First-principles data

gaseous PMe2(SMe), name: (methanethiolato)dimethylphosphine by binary-encounter-Bethe (BEB) theory on G0W0 levels//ωB97X-D3(BJ) (remark: not checked against measurements) -> peak position of the electron-impact ionization cross section 64 eV
gaseous SnCl(OMe), name: chloro(methoxo)tin by binary-encounter-Bethe (BEB) theory on G0W0 levels//ωB97X-D3(BJ) (remark: not checked against measurements) -> peak position of the electron-impact ionization cross section 68 eV